First-principles data

* gaseous TaO(OMe)⁻, doublet, anion of: methoxooxotantalum: ωB97X-D3(BJ) shortest Ta-O distance (center to ligand) 1.746 Å, longest Ta-O distance (center to ligand) 1.947 Å, O-Ta-O angle 126 degrees
* zinc-blende aluminum arsenide (F-43m), Cu-on-Al substitution (Cu_Al), charge state -2: DFT-r2SCAN displacement of Cu from the lattice site 0.00 Å
* EtCp* + O* → cyclo[C(CHCH3)CHCHCHCH]* + OH* on Rh(211): rev-vdW-DF2 (remark: not checked against measurements) reaction energy (each species adsorbed separately) -0.47 eV
* gaseous Ga(SiH3)2, name: bis(silyl)gallium: ωB97M-V//ωB97X-D3(BJ) Ga 4p share of the extra electron's orbital in the relaxed anion 37 %, Ga 4s share of the extra electron's orbital in the relaxed anion 28 %, Si 3p share of the extra electron's orbital in the relaxed anion 17 %, H 1s share of the extra electron's orbital in the relaxed anion 10 %, share of the extra electron's orbital in the relaxed anion that lies outside the free atoms' occupied shells 5 %, root-mean-square radius of the extra electron's orbital in the relaxed anion 2.2 Å